## intermetallic AuAl2 in Fm-3m, cubic, substrate-free layer, 1.49 nm thick, parallel to the (110) plane, 7 atomic layers, 300 K, current along [1-10]
RPBE on rescaled r2SCAN geometries results
remark: not checked against measurements
width-normalized ballistic conductance: 13.0 G₀/nm
ballistic conductance per unit area: 0.669 ×10¹⁵ S/m²
ballistic G/A as a fraction of the bulk value: 0.958
σ/σ_bulk in the constant relaxation time approximation with τ = τ_bulk: 0.762

## oxygen vacancy near the interface of silicon (001) with HfSiO4, 5.6 Å into the amorphous HfSiO4 from interface 1, the upper (001) face of Si against HfSiO4, at a site bonded to 1 Hf + 1 Si
HSE results
remark: one site in one model
total spin moment in charge state 0: 0.00 μB
shortest Si–Hf separation across the vacancy, charge state 0: 2.99 angstrom

## Mg interface diffusion at the Cu(111) ∥ TaN(0001) CSL interface (WC-type TaN, N termination), matched at 4:3 surface cells, rotated by 30°, TaN strained by -0.6% and -0.6%
r²SCAN results
remark: this method missed its lab check; an idealized interface
activation enthalpy of diffusion in the [-101] direction, including any defect formation enthalpy: 0.87 eV
activation enthalpy of diffusion in the [1-21] direction, including any defect formation enthalpy: 0.87 eV
activation energy difference relative to bulk diffusion, along the easiest direction: -0.91 eV
ΔQ + E_seg for the direction of lowest activation energy, with ΔQ = Qgb − Q_bulk: -2.07 eV

## clean (10-10)-oriented AlN surface, intact adsorbed Cl2, coverage 1.08 per nm²
r2SCAN on r2SCAN+rVV10 geometries results
remark: at best metastable, as a reacted form is lower
adsorbate-induced vacuum level shift relative to the adsorbate-free surface: 1.03 eV